Task: estimate the r2SCAN result for GeAs$_2$S$_2$Te$_2$ (space group Imm2).
Answer: crystallographic density D$_x$ 5.082 g/cm^3, avg. NN distance r$_{NN}$ 2.423 angstrom, cell parameter a 5.427 angstrom, unit-cell edge length b 5.728 angstrom, c lattice constant 11.39 angstrom and mean distance d$_{avg}$ of the 6 nearest atoms from the As site 2.822 angstrom

Q: What does PBEsol give for Pd$_3$YGe (space group P4mm)?
A: The c$_{33}$ is 208.4 GPa and the c$_{44}$ is 43.69 GPa.